first transition state in the aqueous cleavage of the In-O bond of In(OH)2(H2O)-OZn(OH)(H2O)2 (a cluster model of an oxide of In, Ga, Zn or Sn, such as IGZO or ITO) by oxalic acid, 3 further explicit waters, etchant at 1 mol/L, a path on which the metal first binds the new group; at this point: In-O forms; ωB97M-V/SMD//B3LYP-D4; Wiberg bond order of the In–O bond being formed: 0.15